When Ta2CrSi2C5 (space group P3m1) is calculated with PBEsol+DMFT, the highest long-lived on-site d-electron moment in the paramagnetic (PM) phase is 1.804 μ_B and the maximum instantaneous local moment of a d shell is 2.436 μ_B.